DFT results

1. SnCd3Se2Te2 (P4mm): DFT-LDA density of states within about 0.2 eV of the Fermi level 0.265 states/eV per atom
2. LiAg2Al (Fm-3m): DFT-LDA density of states within about 0.2 eV of the Fermi level 0.261 states/eV per atom, mean Fermi velocity 12.43 10⁵ m/s